First-principles data

| Compound | System | Theory | Remark | Bond cleavage energy at 0 K [eV] |
|---|---|---|---|---|
| gas-phase SeO$_{2}$(OH)$_{2}$ fragmenting into SeO(OH)$_{2}$ and atomic oxygen | - | r2SCAN-D4//ωB97X-D3(BJ) | not checked against measurements | 2.59 |
| gas-phase dissociation ZrCl2(OMe) → ZrCl(OMe) + Cl | - | r2SCAN-D4//ωB97X-D3(BJ) | not checked against measurements; a ground state's spin is unsure | 5.39 |
| gas-phase dissociation InMe(NCO) → In(NCO) + CH3 | - | B2GP-PLYP-D3(BJ)//ωB97X-D3(BJ) | not checked against measurements | 0.54 |
| the gas-phase dissociation SnMe3(NHtBu) → SnMe3 + NHtBu | - | r2SCAN-D4//ωB97X-D3(BJ) | not checked against measurements | 2.78 |
| the gas-phase dissociation GaCl(NH3) → Ga(NH3) + Cl | - | CCSD(T)//ωB97X-D3(BJ) | not checked against measurements | 4.76 |
| the gas-phase dissociation GaH2(AsH3) → GaH2 + AsH3 | - | r2SCAN-D4//ωB97X-D3(BJ) | not checked against measurements | 0.44 |
| gas-phase dissociation AsH2(NEt2) → AsH2 + NEt2 | - | B2GP-PLYP-D3(BJ)//ωB97X-D3(BJ) | not checked against measurements | 2.23 |
| gas-phase GaFBr fragmenting into GaBr and atomic fluorine | - | ωB97M-V//ωB97X-D3(BJ) | not checked against measurements | 3.08 |
| gas-phase dissociation SnMe3(CF3) → SnMe3 + CF3 | - | r2SCAN-D4//ωB97X-D3(BJ) | not checked against measurements | 2.79 |
| gas-phase dissociation SiCl(OMe)3 → Si(OMe)3 + Cl | - | ωB97M-V//ωB97X-D3(BJ) | not checked against measurements | 5.26 |
| gas-phase dissociation InMe3(py) → InMe2(py) + CH3 | py: pyridine | B2GP-PLYP-D3(BJ)//ωB97X-D3(BJ) | not checked against measurements | 2.77 |
| gas-phase ZnBr$_{2}$ fragmenting into ZnBr and atomic bromine | - | ωB97M-V//ωB97X-D3(BJ) | not checked against measurements | 3.77 |
| reaction Mo(CF$_{3}$)Cl$_{5}$(g) → MoCl$_{5}$(g) + CF$_{3}$(g) | - | ωB97M-V//ωB97X-D3(BJ) | not checked against measurements | 0.28 |
| gas-phase dissociation SeCl(OMe) → Se(OMe) + Cl | - | CCSD(T)//ωB97X-D3(BJ) | not checked against measurements | 2.62 |
| gas-phase dissociation GeMe(OMe) → Ge(OMe) + CH3 | - | r2SCAN-D4//ωB97X-D3(BJ) | not checked against measurements | 2.60 |
| gas-phase NbF$_{5}$(NH$_{3}$) fragmenting into NbF$_{4}$(NH$_{3}$) and atomic fluorine | - | ωB97M-V//ωB97X-D3(BJ) | not checked against measurements | 5.38 |
| the gas-phase dissociation ZnCl(NEt2) → ZnCl + NEt2 | - | ωB97M-V//ωB97X-D3(BJ) | not checked against measurements | 2.96 |
| the gas-phase dissociation SiH2(OH2) → SiH(OH2) + H | - | B2GP-PLYP-D3(BJ)//ωB97X-D3(BJ) | not checked against measurements | 3.20 |
| gas-phase dissociation TaCl5(PMe3) → TaCl4(PMe3) + Cl | - | ωB97M-V//ωB97X-D3(BJ) | not checked against measurements | 3.59 |
| gas-phase GeOBr$_{2}$ fragmenting into GeBr$_{2}$ and atomic oxygen | - | r2SCAN-D4//ωB97X-D3(BJ) | not checked against measurements | 3.52 |
| gas-phase YBr$_{3}$ fragmenting into YBr$_{2}$ and atomic bromine | - | PBE0-D3(BJ)//ωB97X-D3(BJ) | not checked against measurements | 4.62 |
| gas-phase SnH$_{2}$(NH$_{2}$) fragmenting into SnH(NH$_{2}$) and atomic hydrogen | - | PBE0-D3(BJ)//ωB97X-D3(BJ) | not checked against measurements | 1.49 |
| gas-phase MnOF$_{2}$ fragmenting into MnF$_{2}$ and atomic oxygen | - | B2GP-PLYP-D3(BJ)//ωB97X-D3(BJ) | not checked against measurements; the double hybrid and the other functionals disagree; spin-contaminated | 1.67 |
| gas-phase AsF$_{3}$ fragmenting into AsF$_{2}$ and atomic fluorine | - | PBE0-D3(BJ)//ωB97X-D3(BJ) | not checked against measurements | 4.83 |
| the gas-phase dissociation Ni(CO)3(NH3) → Ni(CO)2(NH3) + CO | - | B2GP-PLYP-D3(BJ)//ωB97X-D3(BJ) | not checked against measurements | 1.54 |
| unimolecular decomposition of CF$_{3}$CF=CHF to CF$_{3}$CFCF + H in the gas phase | parent molecule: (Z)-1,2,3,3,3-pentafluoropropene | PBE0-D3(BJ)//ωB97X-D3(BJ) | not checked against measurements | 4.79 |
| gas-phase SnOBr fragmenting into SnO and atomic bromine | - | CCSD(T)//ωB97X-D3(BJ) | not checked against measurements | 1.13 |
| gas-phase BHI fragmenting into BI and atomic hydrogen | - | CCSD(T)//ωB97X-D3(BJ) | not checked against measurements | 2.80 |
| the gas-phase dissociation SiEtF → SiF + C2H5 | - | B2GP-PLYP-D3(BJ)//ωB97X-D3(BJ) | not checked against measurements | 2.94 |
| C + I dissociation channel of the isolated CI molecule | - | r2SCAN-D4//ωB97X-D3(BJ) | not checked against measurements | 2.89 |
| gas-phase dissociation P(vinyl)3 → P(vinyl)2 + C2H3 | - | PBE0-D3(BJ)//ωB97X-D3(BJ) | not checked against measurements | 3.01 |
| gas-phase InFCl$_{2}$ fragmenting into InFCl and atomic chlorine | - | r2SCAN-D4//ωB97X-D3(BJ) | not checked against measurements | 3.57 |